Simulation summary

crystal	case	method	remark	Si 2p core-level shift (CLS) referenced to the same atom in the defect-free cell [eV]
nitrided SiO2 on Si(001)	Si atom (bonded to 1 H at 1.50 Å, 1 N at 1.75 Å and 2 Si at 2.33 to 2.35 Å; bonded to the added H; 1.3 Å into the Si from the interface) at a regular Si-Si bond with added 2 H (charge 0; 1.3 Å into the Si from the interface) in a stack	r2SCAN ΔSCF on HSE06 geometries	atoms' shifts narrowly missed their lab check; one small model of the interface; the frozen core made Si's shifts 12% too large in test molecules	0.02